{"compound": "Pb3SnSe3Br2", "space_group": "P3m1", "method": "r²SCAN+rVV10, averaged at 300 K", "direction-averaged hole mass [m_0]": 0.33}
{"compound": "scheelite-type LuAsO₄", "method": "r²SCAN, averaged at 300 K", "direction-averaged hole mass [m_0]": 3.39}
{"compound": "tetragonal Tl₄SnS₃", "space_group": "I4cm", "method": "r²SCAN+rVV10, averaged at 300 K", "direction-averaged hole mass [m_0]": 0.38}
{"compound": "monoclinic CaAl₂O₄", "space_group": "P2₁/m", "method": "a calculation of effective masses (r²SCAN on HSE06's structure, without spin-orbit coupling)", "direction-averaged hole mass [m_0]": 1.27, "electron DOS mass [m_0]": 3.08, "effective electron mass mn* in the direction of lowest mass [m_0]": 0.96, "heaviest principal electron mass [m_0]": 10.55, "CB to CB+1 separation ΔE at the CBM k-point [eV]": 1.15, "valence-band DOS effective mass [m_0]": 3.01}
{"compound": "monoclinic Zn₂As₂O₇", "space_group": "C2/m", "method": "a calculation of effective masses (r²SCAN on HSE06's structure, without spin-orbit coupling)", "direction-averaged hole mass [m_0]": 1.61, "electron DOS mass [m_0]": 0.31, "effective electron mass mn* in the direction of lowest mass [m_0]": 0.31, "heaviest principal electron mass [m_0]": 0.33, "CB to CB+1 separation ΔE at the CBM k-point [eV]": 4.56, "valence-band DOS effective mass [m_0]": 2.24}
{"compound": "rhombohedral Li₂BiSeBr₃", "space_group": "R3m", "method": "r²SCAN+D4, averaged at 300 K", "direction-averaged hole mass [m_0]": 2.27}
{"compound": "rhombohedral Sn₂SeBr₂", "space_group": "R-3m", "method": "a calculation of effective masses (r²SCAN on HSE06+D3's structure, without spin-orbit coupling)", "direction-averaged hole mass [m_0]": 0.41, "electron DOS mass [m_0]": 0.33, "effective electron mass mn* in the direction of lowest mass [m_0]": 0.23, "heaviest principal electron mass [m_0]": 0.84, "CB to CB+1 separation ΔE at the CBM k-point [eV]": 1.27, "valence-band DOS effective mass [m_0]": 0.39}
{"compound": "monoclinic AlSbO₄", "space_group": "P2/c", "method": "a calculation of effective masses (r²SCAN on HSE06's structure, without spin-orbit coupling)", "direction-averaged hole mass [m_0]": 2.93, "electron DOS mass [m_0]": 0.34, "effective electron mass mn* in the direction of lowest mass [m_0]": 0.32, "heaviest principal electron mass [m_0]": 0.39, "CB to CB+1 separation ΔE at the CBM k-point [eV]": 2.81, "valence-band DOS effective mass [m_0]": 7.13}
{"compound": "rhombohedral In₃AsSe₃", "space_group": "R3m", "method": "a calculation of effective masses (r²SCAN on HSE06+D3's structure, without spin-orbit coupling)", "direction-averaged hole mass [m_0]": 1.42, "electron DOS mass [m_0]": 0.09, "effective electron mass mn* in the direction of lowest mass [m_0]": 0.09, "heaviest principal electron mass [m_0]": 0.10, "CB to CB+1 separation ΔE at the CBM k-point [eV]": 1.56, "valence-band DOS effective mass [m_0]": 3.16}
{"compound": "monoclinic CaMnCdP₂", "space_group": "P2₁/m", "method": "r²SCAN+rVV10, averaged at 300 K", "direction-averaged hole mass [m_0]": 0.49}
{"compound": "triclinic InGaS₂", "space_group": "P-1", "method": "r²SCAN+rVV10, averaged at 300 K", "direction-averaged hole mass [m_0]": 0.47}
{"compound": "RuBi4I2", "space_group": "I4/m", "method": "r²SCAN+rVV10, averaged at 300 K", "direction-averaged hole mass [m_0]": 3.46}
{"compound": "orthorhombic NaMgP", "space_group": "Pnma", "method": "r²SCAN, averaged at 300 K", "direction-averaged hole mass [m_0]": 1.19}
{"compound": "trigonal Y₄N₂S₃", "space_group": "P-3m1", "method": "r²SCAN+rVV10, averaged at 300 K", "direction-averaged hole mass [m_0]": 1.37}
{"compound": "AgHgScI6", "space_group": "P312", "method": "r²SCAN+rVV10, averaged at 300 K", "direction-averaged hole mass [m_0]": 1.29}
{"compound": "delafossite CuGaO2", "space_group": "R-3m", "method": "r²SCAN, averaged at 300 K", "direction-averaged hole mass [m_0]": 2.02}
{"compound": "monoclinic Sn₂SiSe₄", "space_group": "Pc", "method": "r²SCAN, averaged at 300 K", "direction-averaged hole mass [m_0]": 0.28}
{"compound": "hexagonal LiBaBi", "space_group": "P6₃/mmc", "method": "r²SCAN+rVV10, averaged at 300 K", "direction-averaged hole mass [m_0]": 0.36}
{"compound": "rhombohedral MgZnO₂", "space_group": "R-3m", "method": "a calculation of effective masses (r²SCAN on HSE06's structure, without spin-orbit coupling)", "direction-averaged hole mass [m_0]": 2.17, "electron DOS mass [m_0]": 0.30, "effective electron mass mn* in the direction of lowest mass [m_0]": 0.30, "heaviest principal electron mass [m_0]": 0.31, "CB to CB+1 separation ΔE at the CBM k-point [eV]": 4.04, "valence-band DOS effective mass [m_0]": 4.03}
{"compound": "monoclinic Ba₃In₂As₄", "space_group": "C2/c", "method": "r²SCAN+rVV10, averaged at 300 K", "direction-averaged hole mass [m_0]": 0.46}
{"compound": "monoclinic GaS", "space_group": "C2/m", "method": "r²SCAN+rVV10, averaged at 300 K", "direction-averaged hole mass [m_0]": 0.40}
{"compound": "CsMgP", "space_group": "P4/nmm", "method": "r²SCAN+rVV10, averaged at 300 K", "direction-averaged hole mass [m_0]": 1.05}
{"compound": "monoclinic Zr₂PNI₂", "space_group": "P2₁/m", "method": "r²SCAN+D4, averaged at 300 K", "direction-averaged hole mass [m_0]": 0.34}
{"compound": "α-SnS", "space_group": "Pnma", "measured": "hole mass 0.95 m_e (orthorhombic, density-of-states)", "method": "r²SCAN, averaged at 300 K", "direction-averaged hole mass [m_0]": 0.34}